Calculations on a Siᵢ center in α-quartz silicon dioxide (charge +2, C1 symmetry, local vibrational mode: the 2nd highest of 3 found about its light atoms, mostly of atoms other than the defect's Si, in a phonon gap) with HSE06 at r²SCAN's lattice (remark: its lab check passed, but had no case like this; further local modes may be missing) yield an ω_harm of 1025 1/cm.

Calculations on the Hᵢ-Hᵢ associate in corundum (aluminium oxide) (charge 0, Ci symmetry, local vibrational mode: the 2nd highest of 5, mainly a rattling of the whole H2 molecule) with PBEsol at r²SCAN's lattice yield an ω_harm of 1266 1/cm.

With PBEsol at r²SCAN's lattice, we obtain for the B_Si-Fᵢ associate in c-silicon (charge 0, C1 but nearly Cs symmetry, local vibrational mode: the highest of 4, mainly a stretch of Si-B) a harmonic vibrational frequency (64-site supercell, single k-point) of 669 1/cm.

Calculations on the Nᵢ-Nᵢ associate in monoclinic hafnium dioxide (charge +4, Ci symmetry, local vibrational mode: the 5th highest of 5, shared by the defect's N and N) with r²SCAN (remark: its lab check passed, but had no case like this; may lie within the host's longitudinal optical band) yield an ω_harm of 852 1/cm and a vibrational frequency in the harmonic approximation with both defect N atoms labeled as ¹⁵N rather than ¹⁴N of 829 1/cm.

Calculations on the band of the symmetric N-H stretch of weakly hydrogen-bonded NH2 bonded to Al (one mode per cell) at the reacting site after the step N-H* + Hf(NMe2)4 → N-Hf(NMe2)3* + HNMe2 on AlN(101̄0) with NH₂ and H coadsorbed one per site on all first-layer Al and N atoms respectively (cell area 0.9 nm²) with rev-vdW-DF2 (remark: the product may have lower forms) yield a harmonic vibrational wavenumber ν̃ of 3379 1/cm.

Calculations on the band of the bend of OH bonded to three In (the higher in wavenumber of 2 such; one mode per cell) at the reacting site after the step O-H* + MoO2Cl2 → O-MoO2Cl* + HCl on hydroxyl-bearing (111) face of In₂O₃ (bixbyite structure) with 3.4 OH per nm² in bridging sites (cell area 1.8 nm²) with rev-vdW-DF2 (remark: such values missed their lab check in r2SCAN+rVV10; the product may have lower forms) yield a harmonic vibrational wavenumber ν̃ of 662 1/cm.

With PBEsol at r²SCAN's lattice, we obtain for the C_Si-Hᵢ associate in β-silicon nitride (charge -1, Cs symmetry, local vibrational mode: the 3rd highest of 4 found about its light atoms, a bend or wag of H across its bond to C) (remark: the defect has a further local mode, which wasn't calculated) an ω_harm of 1341 1/cm.

Calculations on the band of the Ge-Si stretch of SiH2 bonded to C and Ge (one mode per cell) at the reacting site after the step SiH3CH3(g) → SiH2CH3* + H* (at two bonded surface atoms (bare Ge and bare Ge)) on (110)-oriented germanium with hydrogen surface termination outside the reaction site (cell area 1.4 nm²) with rev-vdW-DF2 (remark: the product may have lower forms) yield a harmonic vibrational wavenumber ν̃ of 324 1/cm.

Calculations on the Si_Ga-Hᵢ associate in β-gallia (C2/m, No. 12) (charge 0, at a 4-fold site of Ga, C1 symmetry, local vibrational mode: the highest of 5, mainly a stretch of Si-H) with PBEsol at r²SCAN's lattice (remark: rough, as the stretch pulls hard on its neighbours) yield an ω_harm of 1831 1/cm.

Calculations on the band of the O-H stretch of hydrogen-bonded OH2 bonded to Zr (3 modes per cell) on hydroxylated m-ZrO₂(1̄11) (per nm²: 2.3 terminal OH, 2.3 μ-OH, 2.3 H₂O) (cell area 1.3 nm²) with GGA-PBEsol (remark: such values missed their lab check in r2SCAN+rVV10) yield an intensity-weighted mean harmonic frequency of 2622 1/cm.

Calculations on the F_N-F_N associate in hexagonal gallium(III) nitride (charge +2, C1 symmetry, local vibrational mode: the 2nd highest of 2, in a phonon gap) with PBEsol at r²SCAN's lattice (remark: its lab check passed, but had no case like this) yield an ω_harm of 340 1/cm.